Calculated properties

## monoclinic Sr2KCsSTe2 [#8]
DFT-LDA results
remark: doubtful: it includes the strain energy of another functional's geometry
mixing energy relative to Cs2Sr2STe2 and K2Sr2STe2 in the C2/m structure: 2.141 meV atom⁻¹